Within DFT-r2SCAN, La2MnPt3Si4 [P-4m2] is found to have a Pt–Si nearest-neighbor distance of 2.44 Å, a Mn–Si nearest-neighbor distance of 2.54 Å and a La–Si nearest-neighbor distance of 3.23 Å.
orthorhombic LaPtIn₂ [Cmcm] was studied in DFT-r2SCAN, where its absorptive part of the interband relative permittivity at 0.5 eV equals 35, its absorptive part of the interband relative permittivity at 0.75 eV equals 32, its absorptive part of the interband relative permittivity at 1 eV equals 26, its absorptive part of the interband relative permittivity at 1.25 eV equals 27, its absorptive part of the interband relative permittivity at 1.5 eV equals 26 and its absorptive part of the interband relative permittivity at 2 eV equals 24.
Within DFT-r2SCAN, tetragonal Ti₄Ru₅Ge [P4/mmm] is found to have an average volume per atom of 14 Å^3/atom.
monoclinic manganese(III) hydrogen pyrophosphate [P2₁/c] was studied in r2SCAN+U, where its bulk modulus B_0 equals 40 GPa.
Within DFT-r2SCAN, hexagonal Hf₃Zr₂Ga₃ [P6₃/mcm] is found to have a maximum ρλ over the transport axes of 34.2 ×10⁻¹⁶ Ω m² and a transport spin polarization of -9 %.
Within DFT-r2SCAN, orthorhombic EuSn [Cmcm] is found to have a mean atoms-in-molecules (AIM) basin volume for Eu of 24.1 Å³ and a mean atoms-in-molecules (AIM) basin volume for Sn of 40.4 Å³.
monoclinic Zr₄CoRh₃ [Pm] was studied in DFT-r2SCAN, where its mean atoms-in-molecules (AIM) basin volume for Zr equals 14.1 Å³, its mean atoms-in-molecules (AIM) basin volume for Co equals 18.2 Å³ and its mean atoms-in-molecules (AIM) basin volume for Rh equals 22.3 Å³.
Within DFT-r2SCAN, trigonal Ce₂CmO₆ [P3̄m1] is found to have a perceptual lightness L* of 59, a CIELAB a* of 3, a b* of -4 and a chroma C* of 5.
orthorhombic NbAtCl₃ [Immm] was studied in r2SCAN+rVV10, where its 4d orbital population per Nb atom (occupied states) equals 3.8, its 6p orbital population per At atom (occupied states) equals 4.8, its centre of gravity of the occupied At 6p states with respect to the top of the valence band equals -2.02 eV, its 3p orbital population per Cl atom (occupied states) equals 5.3 and its centre of gravity of the occupied Cl 3p states with respect to the top of the valence band equals -3.13 eV.
Within DFT-r2SCAN, Cu2CdGeSe2S2 [Fmm2] is found to have a 4p orbital population per Ge atom (occupied states) of 2.2, a 4p orbital population per Se atom (occupied states) of 4.8, a centre of gravity of the occupied Se 4p states with respect to the top of the valence band of -3.58 eV, a 3p orbital population per S atom (occupied states) of 4.8 and a centre of gravity of the occupied S 3p states with respect to the top of the valence band of -4.13 eV.
Within DFT-r2SCAN, Cu6RhF12 [R-3] is found to have a magnetic moment on the copper atom of 0.43 μ_B and a magnetic moment on the rhodium atom of -0.05 μ_B.
tetragonal La₂Pd₄GaAs₃ [P4̄m2] was studied in DFT-r2SCAN, where its Re(ε) at 633 nm equals 0.10 and its Im(ε) at 633 nm equals 12.
BaSr3Zr4Se12 [Pm] was studied in DFT-HSE06, where its theoretical band gap equals 0.8 eV.
Mn7F16 [R-3] was studied in r2SCAN+U, where its stiffness coefficient c11 equals 105 GPa, its stiffness coefficient c12 equals 54.9 GPa, its stiffness coefficient c13 equals 47.4 GPa, its stiffness coefficient c33 equals 121 GPa, its stiffness coefficient c44 equals 24.5 GPa and its stiffness coefficient c14 equals 2.4 GPa.
Within DFT-r2SCAN, orthorhombic ScVCo₂Sb₂ [Pmn2₁] is found to have a CBM effective mass of 1.90 m₀.
monoclinic Ba₂CaIn₂As₄ [C2/m] was studied in r2SCAN+rVV10, where its In–As nearest-neighbor distance equals 2.57 Å, its Ca–As nearest-neighbor distance equals 3.01 Å and its Ba–As nearest-neighbor distance equals 3.38 Å.
Cu3Au-type Ni₃Pt was studied in DFT-r2SCAN, where its D_calc equals 13 g/cm3.
SrLaScO4 [Cmc21] was studied in DFT-r2SCAN, where its 2p orbital population per O atom (occupied states) equals 5.0 and its centre of gravity of the occupied O 2p states with respect to the top of the valence band equals -1.49 eV.
Within r2SCAN+rVV10, tetragonal Sr₄Zn₃Sb₈ [I4̄2m] is found to have a 3d orbital population per Zn atom (occupied states) of 10, a mean energy of the filled zinc 3d states measured from the Fermi level of -7.34 eV, a 5s orbital population per Sb atom (occupied states) of 1.8, a mean energy of the filled antimony 5s states measured from the Fermi level of -8.90 eV, a 5p orbital population per Sb atom (occupied states) of 4.1 and a mean energy of the filled antimony 5p states measured from the Fermi level of -2.14 eV.
Within DFT-r2SCAN, orthorhombic CeRhSn₂ [Cmcm] is found to have an average volume per atom of 24 Å^3/atom.
MgTi8O16 [P1] was studied in r2SCAN+U, where its EFG V_zz (Mg) equals -2.88 ×10²¹ V/m², its EFG asymmetry parameter η at the Mg site equals 0.68, its magnitude of the Mg quadrupole coupling constant equals 13.8 MHz and its highest-frequency Mg NQR line equals 3.86 MHz.
Within DFT-r2SCAN, rhombohedral YSc₂Au₄In [R3̄m] is found to have a perceptual lightness L* of 80, a CIELAB a* of 2, a b* of 10 and a chroma C* of 10.
Within DFT-r2SCAN, Ba5Ge4 [C2/m] is found to have a theoretical band gap of 0.0 eV.
Within DFT-r2SCAN, tetragonal LaCuAl₅ [P4/mmm] is found to have an average volume per atom of 19 Å^3/atom.